(11-20)-oriented Ga2AlSbAs2 surface (#156), t_film = 6.2 Å by DFT (PBEsol) → electron affinity 4.90 eV
Y2Sc2InGaN6 (C2) by MACE-MPA-0 (machine-learned potential) → energy of formation -1.11 eV/atom
rock-salt PbTe (Fm-3m) by DFT (PBEsol) → lattice constant a 6.432 Å; vs experiment: a = 6.44 Å (300 K)
ordered Ga0.5Al0.5Bi (#156) by DFT (PBEsol) (remark: doubtful) → density of states within about 0.2 eV of the Fermi level 0.043 states/eV per atom
ordered Sb2Se0.5Te2.5 (#8) by DFT (PBE) → volume 33.5 Å³/atom
SnGeSe2, sheet by HSE06 hybrid DFT (remark: doubtful) → electron affinity 3.45 eV
(001)-oriented HfZr2N3 surface (#71), t_film = 14.4 Å by optB86b-vdW → density of states within about 0.2 eV of the Fermi level 0.384 states/eV per atom
BeZn2SSe2 (P3m1), (11-20) surface, 5.7 Å film by PBEsol+D3(BJ) → electron affinity 3.85 eV